Calculated properties

[PBEsol] yttrium scandium indium nitride Y3Sc2InN6 [Pmm2, orthorhombic]: isotropic aggregate V_P = 7.623 km s⁻¹, polycrystalline transverse sound velocity = 4.524 km s⁻¹, Debye temperature Θ_D from the average sound velocity = 634.3 K
[r2SCAN] rocksalt ScP: isotropic aggregate V_P = 7.640 km s⁻¹, polycrystalline transverse sound velocity = 4.565 km s⁻¹, Debye temperature Θ_D from the average sound velocity = 564.8 K
[PBEsol] Al5As2Sb3 [Cm]: isotropic aggregate V_P = 5.027 km s⁻¹, polycrystalline transverse sound velocity = 2.817 km s⁻¹, Debye temperature Θ_D from the average sound velocity = 313.2 K
[MACE-MPA-0 (machine-learned potential)] Al3Ga2PSb3As [C2, monoclinic]: isotropic aggregate V_P = 4.748 km s⁻¹, polycrystalline transverse sound velocity = 2.598 km s⁻¹, Debye temperature Θ_D from the average sound velocity = 289.6 K
[PET-OMat-S (machine-learned potential)] titanium telluride Ti3Te [Pm-3n, cubic]: isotropic aggregate V_P = 4.853 km s⁻¹, polycrystalline transverse sound velocity = 2.328 km s⁻¹, Debye temperature Θ_D from the average sound velocity = 299.6 K
[PET-OMAD-S (machine-learned potential)] ullmannite-type BiIrS: isotropic aggregate V_P = 4.413 km s⁻¹, polycrystalline transverse sound velocity = 2.503 km s⁻¹, Debye temperature Θ_D from the average sound velocity = 309.4 K
[PET-OMAD-S (machine-learned potential)] Al4Ga8AsPSb10 [Cm, monoclinic]: isotropic aggregate V_P = 4.221 km s⁻¹, polycrystalline transverse sound velocity = 2.364 km s⁻¹, Debye temperature Θ_D from the average sound velocity = 259.6 K
[PET-OMat-S (machine-learned potential)] Ta-V-Ru-Al compound TaVRuAl [F-43m, cubic]: isotropic aggregate V_P = 5.694 km s⁻¹, polycrystalline transverse sound velocity = 3.105 km s⁻¹, Debye temperature Θ_D from the average sound velocity = 416.1 K
[PBEsol] Co2FeIn [Immm]: isotropic aggregate V_P = 5.445 km s⁻¹, polycrystalline transverse sound velocity = 2.724 km s⁻¹, Debye temperature Θ_D from the average sound velocity = 389.6 K
[PBEsol] MnPdGa2 [P4/mmm]: isotropic aggregate V_P = 5.062 km s⁻¹, polycrystalline transverse sound velocity = 2.566 km s⁻¹, Debye temperature Θ_D from the average sound velocity = 360.0 K
[PBEsol] Fe-Pd-Ni compound Fe2Pd3Ni [C2/m, monoclinic]: isotropic aggregate V_P = 5.457 km s⁻¹, polycrystalline transverse sound velocity = 2.845 km s⁻¹, Debye temperature Θ_D from the average sound velocity = 402.6 K
[PET-OMAD-S (machine-learned potential)] WS3 [Pm-3m]: isotropic aggregate V_P = 5.704 km s⁻¹, polycrystalline transverse sound velocity = 2.877 km s⁻¹, Debye temperature Θ_D from the average sound velocity = 328.5 K